Simulation summary

Crystal & Symmetry & Case & Functional & Remark & Result \\
\hline
cubic MgO (magnesium monoxide) & Fm$\bar{3}$m & Nb atom occupying a Mg lattice site, ground-state structure at each charge state q & HSE06 hybrid DFT & not checked against measurements & trace of the relaxation volume tensor for q = +1, E$_F$ at the VBM 6.6 Å3; charge-state +1 relaxation volume, Fermi level pinned to the conduction band edge 16.9 Å3 \\
a 2-atom Cu cluster on bare tetragonal W2N(001), of the β-Mo2N type & - & lowest form found, unreacted with the surface & RPBE & the same calculation in r2SCAN+rVV10 missed its lab check; the surface is metastable, as it has a lower form & energy gain per atom on clustering of isolated adatoms (positive if clustering is favourable) -0.29 eV; binding energy of one atom to the rest of the adsorbed cluster, relative to an isolated adatom (positive if bound) -0.58 eV; E$_{form}$ per atom (vs. bulk metal) 0.43 eV; average binding energy per atom of the supported cluster, free-atom reference (positive = bound) 2.61 eV \\
amorphous In-Ga-Zn oxide (In:Ga:Zn = 5:1:3) & - & O atom (bonded to 2 In and 2 Zn; 2.58 Å from the defect) at an O vacancy (charge +2; the missing O was bonded to 2 In and 1 Zn; nearest metals Zn at 2.2 Å, In at 2.3 Å, In at 2.7 Å, Zn at 3.2 Å and In at 3.3 Å) & r2SCAN meta-GGA & not checked against measurements; a learned potential made the glass; without the cell's charged background, about 0.2 eV higher per unit of positive charge; with the core hole its sign may differ & initial-state contribution to the O 1s binding energy shift from the average over O atoms in the defect-free film 0.32 eV; initial-state oxygen 1s core-electron binding energy minus that of the same atom without the defect 0.49 eV \\
Si-C bond-breaking step in wet etching of low-k SiCOH (modeled by the SiF$_3$-CH$_3$ cluster) by aqueous HF$_2$⁻ & - & explicit solvation by 2 further H2O, 1 mol dm⁻³ etchant, by an associative mechanism & LC-ωPBE-D3(BJ)/SMD//B3LYP-D4 & this method missed its lab check; in ωB97M-V/SMD it lies below a neighboring minimum, so is no barrier from that side & relative Gibbs energy of TS2 (Si-F formation and H transfer, 25 °C, separated reactants = 0) 46.0 kJ/mol \\
the reaction Rh(CH3CH(CH2)CH3)(PF3)2* → Rh(CH3C(CH2)CH3)(PF3)2* + H* on Al/Rh-terminated RhAl(110) & - & - & rev-vdW-DF2 & this method missed its lab check; further bonds break past the saddle & activation barrier relative to the adsorbed reactant 0.54 eV \\
the gas-phase ion-pair formation e⁻ + RhF5 → RhF4⁺ + F⁻ + e⁻ & - & - & CCSD(T)//ωB97X-D3(BJ) & not checked against measurements; a ground state's spin is unsure & E$_{th}$ (thermochemical, 0 K) 10.42 eV \\
silanol-terminated alpha-cristobalite SiO$_2$ (101) surface, 4.9 OH nm⁻², all single silanols & - & etch step F2(g) → F (near the surface, with no covalent bond to it) + F (on the site's own Si), with none of the surface's bonds parted, where F isn't free, but shares its unpaired electron with O, 2.1 Å away (the first reaction of F2 near the Si-O back bond of (*O)3SiF), surface area of 1.63 nm² per cell & r2SCAN+rVV10 & its electronic state is in doubt & difference in zero-point vibrational energy between the product and the separated reactants -0.02 eV \\
monoclinic HfZrO$_4$ (hafnium zirconate) & Pc & O self-interstitial, polar orthorhombic phase, Hf and Zr in alternate (001) planes, charge +1, spin 1/2, about C1 symmetry, nucleus: O with 2 Hf at 2.06 to 2.16 Å and 1 Zr at 2.14 Å, 2.54 Å from the atom with the most spin & HSE06 hybrid DFT & this charge is never the stable one & ¹⁷O A-tensor eigenvalue of smallest magnitude -2.56 MHz; principal component of A(¹⁷O) with the second-largest magnitude -2.71 MHz; oxygen-17 hyperfine interaction tensor eigenvalue farthest from zero -20.6 MHz; core-polarization contribution to the ¹⁷O isotropic hyperfine coupling constant 4.83 MHz \\
Si dangling bond backed by three Si atoms near the interface of SiO$_2$ on Si$_{0.75}$Ge$_{0.25}$(001) under strain to Si & - & 0.8 Å into the Si0.75Ge0.25 from interface 2, total charge 0, reaction: Si• + H2O → Si-OH + H & HSE06 hybrid DFT & one path at one site in one model; the bonds that change differ from those named; the released atom ends up bonded, not free; the reactants have a lower arrangement; not checked against measurements & initial-state energy, E$_{IS}$, with the lone neutral dangling bond and H$_2$O in the gas phase as the energy zero 0.07 eV \\
Si$_{0.5}$Ge$_{0.5}$(100)-(2×1) with one Cl per dimer atom & - & etch step (*Ge)(*Si)SiCl2 + HCl(g) → (*Ge)SiCl3 + *SiH (HCl breaking the Si-Si back bond; once the site has reacted with 1 Cl2), surface area of 1.22 nm² per cell & r2SCAN+rVV10 & includes the strain of a crowded layer; one random arrangement of the alloy & silicon-chlorine distance in the transition-state geometry, for the bond that forms 2.42 Å; silicon-hydrogen distance in the transition-state geometry, for the bond that forms 2.15 Å; Cl-H separation at the saddle point (bond broken in the reaction) 1.36 Å; r‡(Si-Si), bond cleaved in the reaction 3.17 Å; ω$_{imag}$ at the TS, lower bound on its absolute value 357 cm^-1 \\
the gas-phase dissociative ionization e⁻ + SiF2Cl2 → SiFCl2 + F⁺ + 2 e⁻ & - & - & r2SCAN-D4//ωB97X-D3(BJ) & not checked against measurements & E$_{th}$ (thermochemical, 0 K) 24.11 eV \\
As(NMe2)3 adsorbed on hydroxylated α-Al2O3(0001), with 15.3 bridging OH per nm² & - & coverage 0.73 per nm², intact & r2SCAN+rVV10 & - & closest H···N hydrogen-bonding contact, surface O-H as donor 2.21 Å; largest change in As–N bond distance upon adsorption 0.018 Å; largest change in C–N bond distance upon adsorption 0.011 Å \\
hexagonal Ru (elemental ruthenium) & P6$_3$/mmc & Sc_Ru at the prismatic ⟨a⟩ edge dislocation, b = 1/3⟨11-20⟩, ξ ∥ [0001], gliding on (1$\bar{1}$00), periodic images of the defect 8.5 Å apart along the line & r2SCAN on PBEsol geometries & this method missed its lab check in other metals & dislocation binding energy E$_b$ (E$_b$ > 0 means attraction) 2.35 eV \\
non-crystalline In–Ga–Zn oxide with [In]:[Ga]:[Zn] = 1:2:1 & - & Ga atom (neighbours O at 1.88, 1.93, 1.96 and 2.02 Å; H at 1.60 Å; nearest metal Ga at 2.80 Å; 1.6 Å from the defect) at an O vacancy holding one H (charge -1; as H on metal; the missing O was bonded to 1 In and 2 Ga; nearest metals In at 1.6 Å, Ga at 1.7 Å, Ga at 2.0 Å, Zn at 3.4 Å and In at 3.8 Å) & r2SCAN meta-GGA & such values missed their lab check; a learned potential made the glass; metals trap two of the electrons, and in HSE06 such forms are almost never as stable as charge +1; the sign means little, as η is near 1 & C_Q(⁷¹Ga) -25.3 MHz; asymmetry η$_Q$ of the quadrupole coupling tensor 0.96 \\
amorphous SiBCN with 8 at.% H (Si$_{28}$B$_{24}$N$_{54}$C$_8$H$_{10}$ model) & - & one CH4 molecule, one cell's permeation bottleneck, transition state, inside a 8 Si/3 B/11 N ring, center 1.61 Å from the nearest original glass atom position, tightest contact 1.89 Å from H to H & r2SCAN+rVV10 & the glass is a bond-switching model; for the intact gas, which may also react with the glass & ω$_{harm}$ of the guest (7th highest mode, fixed host) 1370 cm^-1; ω$_{harm}$ of the guest (8th highest mode, fixed host) 1350 cm^-1; ω$_{harm}$ of the guest (9th highest mode, fixed host) 1320 cm^-1; ω$_{harm}$ of the guest (10th highest mode, fixed host) 600 cm^-1; ω$_{harm}$ of the guest (11th highest mode, fixed host) 480 cm^-1; ω$_{harm}$ of the guest (12th highest mode, fixed host) 440 cm^-1 \\
electrochemical reduction of [AuCl$_2$(H$_2$O)$_2$]⁺(aq) by 2 e⁻ to give [AuCl$_2$]⁻(aq) with loss of 2 H$_2$O & - & - & DLPNO-CCSD(T)/CBS//B3LYP-D4 plus ωB97M-V/SMD solvation with no outer waters and a literature proton hydration energy & the same calculation in ωB97M-V/SMD missed its lab check; the method's mean absolute error on like measurements is 0.29 V & standard half-cell reduction potential versus SHE 1.70 V \\
gaseous SiI⁺ & - & singlet, cation of: iodosilylidyne radical & ωB97X-D3(BJ) & - & distance between the silicon and iodine atoms 2.291 Å \\
gas-phase ion-pair formation e⁻ + GeMe3(iPr) → GeMe3⁻ + iPr⁺ + e⁻ & - & - & r2SCAN-D4//ωB97X-D3(BJ) & not checked against measurements & E$_{th}$ (thermochemical, 0 K) 9.11 eV \\
elementary step CH$_3$C(CH$_3$)OH* + * → CH$_3$C(CH$_2$)OH* + H* on Cu(111) & - & - & r2SCAN+rVV10//rev-vdW-DF2 & the same calculation in rev-vdW-DF2 missed its lab check & activation barrier relative to the adsorbed reactant 0.62 eV \\
w-AlN & - & film orientation (0001), biaxial strain -1%, domain state: single & DFT (PBEsol) & not checked against measurements & C$_{11}$ 396 GPa; C$_{12}$ 151 GPa; C$_{13}$ 108 GPa; C$_{33}$ 383 GPa; C$_{44}$ 107 GPa \\
F* + Si$_3$H$_8$* → HF* + SiH$_3$SiH$_2$SiH$_2$* on Si-terminated Mo$_5$Si$_3$(110) & - & - & harmonic transition-state theory on RPBE//rev-vdW-DF2 & a bond is so stretched that an adsorbate may be little more than its pieces; only an estimate, as no saddle converged; a reactant or product has no intact minimum & log10 of the reverse rate constant in s⁻¹ at 300 °C, per site at unit coverages 11.1 \\
unpassivated, adsorbate-free Si(001) surface, 2×1 & - & reaction GeH3C4H9(g) → GeH2C4H9* + H* (dissociative adsorption) at the two atoms of one dimer (bare Si and bare Si), A = 2.36 nm² per surface cell & rev-vdW-DF2//r2SCAN+rVV10 & r2SCAN+rVV10 missed its lab check on barriers & E$_a$ from the adsorbed state 0.33 eV; saddle-point energy relative to the separated reactants -0.48 eV; activation energy of the reverse reaction 2.01 eV \\
(111) surface of nickel with one adatom & - & reaction Ni* + 2 PF3(g) → Ni(PF3)2(g) at the added Ni atom (originally bonded to 3 Ni), surface area of 1.30 nm² per cell & RPBE//r2SCAN+rVV10 & not checked against measurements & total reaction energy per atom removed -0.14 eV \\
monoclinic HfO$_2$($\bar{1}$11) hydroxylated to 2.3 bridged and 2.3 terminal OH groups/nm² & - & C atom (in C3H7Cl2Si; bonded to 2 H and 2 C) of the adsorbed product of the step O-H* + Si(nPr)Cl3 → O-Si(nPr)Cl2* + HCl, surface concentration Γ = 0.76 nm⁻² & r2SCAN ΔSCF on r2SCAN+rVV10 geometries & its lab check passed, but had no case like this; the product may have lower forms & C 1s core-electron binding energy (CEBE) from the adsorbate-free substrate's vacuum level on a scale anchored to one measured line 289.30 eV \\
α-titanium & - & Re–vacancy pair moving on the Ti sublattice, path: the lowest for long-range travel within one plane & RPBE & a rival form or path lies close; the same calculation in PBEsol missed its lab check & activation volume for migration (positive when the barrier increases with pressure) -0.7 Å3; dE_m/dε for in-plane biaxial strain, (001) plane (ε > 0 in tension) -3 meV/%; lowest (signed) strain coefficient of the migration energy among orientations, under uniaxial tension along [100] -30 meV/%; (∂E$_m$/∂ε)_max over orientations, uniaxial stress along [100], tension positive 56 meV/% \\
Cu2O(100) with 5.6 bridging OH per nm² (a model of copper's native oxide) & - & reaction MoOF4 → MoOF3* + F*, 1.43 nm² cell & r2SCAN+rVV10 & this method missed its lab check on barriers; a lower path may exist; an electron probably moves on adsorption & activation barrier relative to the adsorbed state 0.96 eV \\
SiH3(NMe2) adsorbed on a free monolayer of MoS2, with one top S in 16 missing & - & coverage 0.72 per nm², intact & rev-vdW-DF2//r2SCAN+rVV10 & not checked against measurements & ΔE$_{ads}$ (negative means binding) -0.47 eV \\
bare Mo(110) surface & - & reaction MoO2Cl2 → MoOCl2* + O* at a full inhibitor layer of ethanol (bound by EtOH → C2H5O* + ½ H2; 5.9 per nm²), A = 1.54 nm² per cell & r2SCAN+rVV10 & not checked against measurements; the inhibitors move aside, over an unknown barrier & energy of the adsorbed products relative to the separated reactants -4.29 eV \\
β-Si$_3$N$_4$(0001) surface terminated with 6.0 NH$_2$ and 6.0 NH per nm² & - & band of the less bonded N-H stretch of hydrogen-bonded NH2 bonded to Si (one mode per cell) at the reacting site after the step N-H* + Hf(NMe2)4 → N-Hf(NMe2)3* + HNMe2, in-plane cell area of 1.5 nm² & DFT (PBEsol) & the product may have lower forms & average length of the bonds undergoing the stretching vibration 1.022 Å \\
rutile MgF2 & P42/mnm & interstitial Si & DD-RSH-CAM & - & nearest-neighbour Si–Mg distance, charge state -4 2.50 Å \\
non-crystalline In–Ga–Zn oxide with [In]:[Ga]:[Zn] = 4:1:1 & - & O atom (bonded to 3 In and 1 Zn; to 2 In and 1 Zn without the defect; 3.84 Å from the defect) at interstitial H (charge -1; as H on metal; nearest metals In at 1.8 Å, In at 2.5 Å, In at 2.9 Å, Zn at 3.3 Å and Zn at 3.5 Å) & r2SCAN meta-GGA & not checked against measurements; a learned potential made the glass; usually not the lowest form at this charge; includes a lasting rearrangement of the glass; without the cell's charged background, about 0.2 eV higher per unit of positive charge; with the core hole its sign may differ & initial-state contribution to the O 1s binding energy shift from the average over O atoms in the defect-free film -0.28 eV; initial-state oxygen 1s core-electron binding energy minus that of the same atom without the defect 0.17 eV \\
gaseous SnH2(thf) & - & name: dihydrido(tetrahydrofuran)tin & B2GP-PLYP-D3(BJ)//ωB97X-D3(BJ) & not checked against measurements & vertical ionization potential 7.69 eV; adiabatic ionization energy (AIE) with the cation as a loose complex of fragments 6.52 eV; adiabatic electron affinity (anion is a weakly bound complex of fragments) 0.65 eV; VDE of the anionic complex of weakly interacting fragments 1.36 eV \\